First-principles data

DFT-PBEsol predicts that Ti2S3O (space group Amm2) has a ΔH_f of -1.68 eV atom⁻¹.
DFT-PBE predicts that neutral Zr_Si (site 2 of 2) in ordered Hf0.5Zr0.5SiO4 (space group I-4m2) (36-atom cell) has an average nearest-neighbor outward relaxation at the defect site of 0.243 Å and a maximum change in position of a host atom of 0.267 Å.
DFT-PBE gives neutral Ni_Al (site 2 of 4) in NiCu2Al4 intermetallic (space group R3m) (28-atom cell) a density of states within about 0.4 eV of the Fermi energy of 0.482 states/eV per atom.
DFT-PBEsol gives P substituting for O (site 3 of 3) in alpha-CdSO4 (space group Pmn21) (1 in 16) a total magnetic moment per cell of 1 μ_B and a largest on-site spin moment of 0.325 μ_B.
DFT-PBE predicts that ordered Sc0.5In0.5N(10-10) (space group R-3m) (3.8 Å film) has an electron affinity (EA) of 3.95 eV.
DFT-PBEsol predicts that the tantalum titanium carbide Ta3TiC4 (space group C2/m) has a density of states within about 0.4 eV of the Fermi energy of 0.310 states/eV per atom.
DFT-PBEsol predicts that a freestanding sheet of SnSb2Te4 (space group R-3m) (1 layer) has an electron affinity (EA) of 4.33 eV.
WC predicts that the (110) surface of PtAgCu2 (space group Pmm2) (6.6 Å film) (remark: doubtful) has a vacuum work function of 4.93 eV.
PET-MAD-S 1.6 (machine-learned potential) gives the (11-20) facet of lithium cadmium phosphide Li4CdP2 (space group R-3m) (4.4 Å film) an E_surf of 0.50 J/m2.
DFT (r2SCAN) gives Ga_Si in orthorhombic tridymite (SiO2) (space group C2221) (1 in 12) (remark: doubtful: it includes the strain energy of another functional's geometry) an energy of substitution of 6.15 eV.
DFT-PBE gives the (10-10) facet of titanium tantalum carbide TiTaC2 (space group R-3m) (3.6 Å film) (remark: doubtful: it includes the strain energy of another functional's geometry) an E_surf of 2.97 J/m2.
DFT (LDA) gives a slab model of the (100) surface of palladium platinum cobalt oxide Pd2PtCo3O6 (about 13 Å thick (on the ordered crystal's own axes)) a density of states within about 0.2 eV of the Fermi energy of 0.448 states/eV per atom.